CdCl2, Sb substituting for Cd in a sheet, 25% Sb | LDA | total magnetization of the cell 1 Bohr magnetons | largest local magnetic moment (spin contribution) 0.328 Bohr magnetons
AlB5N6 in Cm, Se_N defect (site 2 of 6), substitution level 1/18 | optB88-vdW | total magnetization of the cell 1 Bohr magnetons | largest local magnetic moment (spin contribution) 0.282 Bohr magnetons
β-Ge3N4 in P63/m, C substituting for N (site 2 of 2), 1 in 16 | PBE | total magnetization of the cell 1 Bohr magnetons | largest local magnetic moment (spin contribution) 0.248 Bohr magnetons
CsRbO6Cl2 in R3m, Se_Cl defect (site 2 of 2), substitution level 1/6 | LDA | total magnetization of the cell 1 Bohr magnetons | largest local magnetic moment (spin contribution) 0.193 Bohr magnetons
GaAl2N3 in P3m1, v_N× defect (next to 4 Al), 24-atom supercell | PBEsol (remark: doubtful: the moment doesn't fit the electron count, so bands are partly filled on this k-mesh) | total magnetization of the cell 0.623 Bohr magnetons | largest local magnetic moment (spin contribution) 0.026 Bohr magnetons
Na4SeSO8 in F222, N_O defect (4-fold site), substitution level 1/16 | r2SCAN+D3(BJ)-ATM | total magnetization of the cell 1 Bohr magnetons | largest local magnetic moment (spin contribution) 0.557 Bohr magnetons
In2SeS, Br substituting for Se in a sheet, 1 in 9 | WC (remark: doubtful) | total magnetization of the cell 0.071 Bohr magnetons | largest local magnetic moment (spin contribution) 0.003 Bohr magnetons
AlOCl (aluminum oxychloride) in Pmmn, F_O defect, substitution level 1/8 | r2SCAN+D3(BJ) | total magnetization of the cell 1 Bohr magnetons | largest local magnetic moment (spin contribution) 0.124 Bohr magnetons
ordered Hf0.75Ti0.25O2 in Fmm2, Ta_Hf defect (4-fold site), substitution level 1/6 | PBEsol | total magnetization of the cell 0.999 Bohr magnetons | largest local magnetic moment (spin contribution) 0.388 Bohr magnetons
Ba2CuO2Cl in R-3m, Zn substituting for Cu, 1 in 4 | PBEsol | total magnetization of the cell 1.001 Bohr magnetons | largest local magnetic moment (spin contribution) 0.085 Bohr magnetons
Zn3In2S6 in P3m1, Al_Zn defect (site 3 of 3), substitution level 1/9 | vdW-DF-cx (remark: doubtful) | total magnetization of the cell 0.001 Bohr magnetons | largest local magnetic moment (spin contribution) 0.000 Bohr magnetons
Li2S (lithium sulfide) in Immm, Li_S× defect, (110)-oriented, in-plane biaxial strain of +3.6%, supercell size 24 atoms | PBEsol | total magnetization of the cell 1 Bohr magnetons | largest local magnetic moment (spin contribution) 0.044 Bohr magnetons
Tl2O (thallium(I) oxide), v_O× defect in a sheet, 36-atom supercell | r2SCAN | total magnetization of the cell 0.000 Bohr magnetons | largest local magnetic moment (spin contribution) 0.000 Bohr magnetons
GaAl5N6 in P31m, O substituting for N (site 3 of 3), 16.7% O | PBEsol (remark: doubtful) | total magnetization of the cell 0.351 Bohr magnetons | largest local magnetic moment (spin contribution) 0.016 Bohr magnetons
Y2Ge2O7 in C2/m, Ti substituting for Y, 1 in 6 | PBEsol | total magnetization of the cell 1 Bohr magnetons | largest local magnetic moment (spin contribution) 0.834 Bohr magnetons
t-zirconia, v_Zr× defect, 24-atom supercell | r2SCAN | total magnetization of the cell 4 Bohr magnetons | largest local magnetic moment (spin contribution) 0.681 Bohr magnetons
In2GaSbAs2 in P3m1, Si_Ga defect (next to 3 As and 1 Sb), substitution level 1/6 | PW91 (remark: doubtful) | total magnetization of the cell 0.455 Bohr magnetons | largest local magnetic moment (spin contribution) 0.065 Bohr magnetons
antifluorite rubidium sulfide in Fm-3m, I_S defect, dopant: I, 6.25% | PBEsol (remark: doubtful: the moment doesn't fit the electron count, so bands are partly filled on this k-mesh) | total magnetization of the cell 0.750 Bohr magnetons | largest local magnetic moment (spin contribution) 0.005 Bohr magnetons
ilmenite-type manganese metastannate, O_i× defect, 40-atom supercell | PBE (remark: doubtful: the k-mesh, or the interpolation on it, may be too coarse) | total magnetization of the cell 0.074 Bohr magnetons
Cs2PtC2 in P-3m1, Au substituting for Pt, 1 in 6 | PBE (remark: doubtful: the moment doesn't fit the electron count, so bands are partly filled on this k-mesh) | total magnetization of the cell 0.778 Bohr magnetons | largest local magnetic moment (spin contribution) 0.085 Bohr magnetons
ordered Sn0.5Ge0.5O2 in Pmn21, v_Ge× defect, 24-atom supercell | PBE | total magnetization of the cell 3.998 Bohr magnetons | largest local magnetic moment (spin contribution) 0.442 Bohr magnetons
Al6P2AsSb3 in Pmm2, Al_P× defect (site 2 of 2), 24-atom supercell | r2SCAN (remark: doubtful: the moment doesn't fit the electron count, so bands are partly filled on this k-mesh) | total magnetization of the cell 1.5 Bohr magnetons | largest local magnetic moment (spin contribution) 0.195 Bohr magnetons
AlBN2 in Cm, C_N defect (site 5 of 6), substitution level 1/18 | rev-vdW-DF2 (remark: doubtful) | total magnetization of the cell 1 Bohr magnetons
YScB2O6 in R-3, v_Y× defect, 40-atom supercell | PBEsol | total magnetization of the cell 3 Bohr magnetons | largest local magnetic moment (spin contribution) 0.264 Bohr magnetons
Al3PAs2 in I-4m2, neutral As vacancy, 54-atom cell | PBEsol (remark: doubtful: the moment doesn't fit the electron count, so bands are partly filled on this k-mesh) | total magnetization of the cell 0.553 Bohr magnetons | largest local magnetic moment (spin contribution) 0.022 Bohr magnetons
ordered Al0.5Ga0.5As in Cm, Ga_As× defect (site 2 of 4), 32-atom supercell | r2SCAN (remark: doubtful) | total magnetization of the cell 0.145 Bohr magnetons | largest local magnetic moment (spin contribution) 0.018 Bohr magnetons
β-zirconium nitride chloride, Se_Cl defect, substitution level 1/8 | PBE+D3(BJ) | total magnetization of the cell 0.967 Bohr magnetons | largest local magnetic moment (spin contribution) 0.299 Bohr magnetons
Cs2SiAs2 in Ibam, Sn_As defect, dopant: Sn, 25% | PBE+D3(BJ) | total magnetization of the cell 0.969 Bohr magnetons | largest local magnetic moment (spin contribution) 0.663 Bohr magnetons
GaAl3O6 in Cm, P substituting for O (site 1 of 6), 1 in 18 | LDA | total magnetization of the cell 1 Bohr magnetons | largest local magnetic moment (spin contribution) 0.602 Bohr magnetons
MgZn4O5 in C2/m, Ni substituting for Zn (site 1 of 2), 1 in 12 | r2SCAN | total magnetization of the cell 2 Bohr magnetons | largest local magnetic moment (spin contribution) 1.637 Bohr magnetons
HfTiGe2O8 in I-4m2, Sb_Ge defect (site 1 of 2), substitution level 1/4 | PBE (remark: doubtful) | total magnetization of the cell 0.111 Bohr magnetons | largest local magnetic moment (spin contribution) 0.012 Bohr magnetons
defect chalcopyrite cadmium gallium selenide, v_Ga× defect (site 1 of 2), 35-atom supercell | PBE+D3(BJ) | total magnetization of the cell 1 Bohr magnetons | largest local magnetic moment (spin contribution) 0.211 Bohr magnetons